Simulation summary

monoclinic C13H13N3OS in P21; HSE06; computed direct gap E_g^dir 3.02 eV; computed E_g (with SOC) 2.99 eV
tetragonal BaMg2AuGa in I4mm; r2SCAN; ε″ (interband, 3 eV) 6.6; ε″ (interband, 5 eV) 5.2
orthorhombic Na5FeF8 in Cmmm; HSE06; computed direct gap E_g^dir 5.86 eV
Ni2CoAl in F-43m; r2SCAN; ε″ (interband, 3 eV) 9.9; ε″ (interband, 5 eV) 6.2
Sr2Pt3AuSn4 in P-4m2; r2SCAN; Pt 5d PDOS per atom integrated over occupied states 9.2; centre of gravity of the occupied Pt 5d states with respect to the Fermi energy -3.41 eV; Au 5d PDOS per atom integrated over occupied states 9.7; centre of gravity of the occupied Au 5d states with respect to the Fermi energy -5.10 eV; Sn 5s PDOS per atom integrated over occupied states 1.5; centre of gravity of the occupied Sn 5s states with respect to the Fermi energy -7.72 eV
tetragonal TiPdAg in I4mm; r2SCAN; DOS at E_F 0.51 per eV per atom
tetragonal ZrMnAu4 in P4/mmm; r2SCAN; Bader volume averaged over Zr sites 13.2 Å3; Bader volume averaged over Mn sites 11.3 Å3; Bader volume averaged over Au sites 20.7 Å3
monoclinic Li4TiSnO6 in C2; r2SCAN; Ti 3d PDOS per atom integrated over occupied states 2.0; centroid of the occupied Ti 3d PDOS (E_VBM = 0) -2.76 eV; Sn 5s PDOS per atom integrated over occupied states 0.6; centroid of the occupied Sn 5s PDOS (E_VBM = 0) -5.89 eV; Sn 5p PDOS per atom integrated over occupied states 0.9; centroid of the occupied Sn 5p PDOS (E_VBM = 0) -3.57 eV
orthorhombic LaY3B24 in Cmmm; r2SCAN; small-sphere absorption in water over the 400–700 nm range 11 μm²/μm³; small-sphere absorption in water over the 700–1350 nm range 25 μm²/μm³
Cu11Ga in Cmmm; r2SCAN; bulk resistivity times mean free path along the axis where the product is largest 8.52 ×10⁻¹⁶ Ω m²
Ba2MnSe3 in Cmcm; r2SCAN+rVV10; magnetic moment 0.00 Bohr magnetons per atom
hexagonal CsEuS2 in P63/mmc; r2SCAN+rVV10; ε″ (interband, 0.5 eV) 1.8; ε″ (interband, 0.75 eV) 2.2; ε″ (interband, 1 eV) 1.9; ε″ (interband, 1.25 eV) 1.9; ε″ (interband, 1.5 eV) 1.9; ε″ (interband, 2 eV) 1.6